Calculated properties

crystal	symmetry	system	theory	remark	result
orthorhombic cadmium mercury telluride Cd₂HgTe₃ (100)	Pmn2₁	film thickness 9.2 Å	mBEEF	doubtful: it includes the strain energy of another functional's geometry	γ_surf 0.18 J/m²
ZnTa2O6	P42/mnm	Ca substituting for Ta, 1 in 8	PBEsol+SOC	doubtful: the moment doesn't fit the electron count, so bands are partly filled on this k-mesh	total spin moment ms of the cell 1.666 Bohr magnetons; maximum atom-resolved spin moment 0.380 Bohr magnetons; magnitude of the largest atomic orbital magnetic moment 0.003 Bohr magnetons
trigonal intermetallic BaSr (10-10)	P-3m1	film thickness 14.7 Å	PBEsol	-	γ_surf 0.40 J/m²
hexagonal AlNb₄GeC₂	P-6m2	-	OFR2	-	average DOS within approximately ±0.4 eV of the Fermi level 0.426 states/eV per atom